Within r2SCAN+D3(BJ), a neutral Rh vacancy (V_{Rh}) in a sheet of BiBr6Rh (supercell of 32 atoms) is found to have a total magnetic moment per cell of 3 μB and a maximum spin magnetic moment on a single atom of 0.230 μB.

A neutral Sb vacancy (V_{Sb}) in SSb2Sc3 in P-3m1, trigonal (supercell of 24 atoms) was studied in PBEsol, where its mean density of states in a window of roughly ±0.4 eV centred on E_F equals 0.465 states/eV per atom.

A neutral Zn vacancy (site 1 of 3) in Cd3Zn3S4Te2 in Cm (36-atom cell, from the pure elements) was studied in SevenNet-0 (machine-learned potential), where its ΔE_f equals 1.4 eV.

MoW2 in Cmcm, orthorhombic was studied in r2SCAN, where its mean atomic volume equals 16 Å^3/atom.